Simulation summary

Q: What does DFT (LDA) give for the (112̄0) face of MgPbS₂ in R3̄m (9.7 Å thick film)?
A: The VBM depth below vacuum is 4.5 eV.